BeCd4Se3Te2 (space group Imm2), on the lattice of BeZn4Se3Te2 by PBEsol -> lowest optical phonon at the zone centre (negative if imaginary) -41.06 cm⁻¹
GeTiO3 (space group R-3, no. 148) by PBEsol (remark: without LO-TO splitting) -> highest zone-center phonon 679 cm-1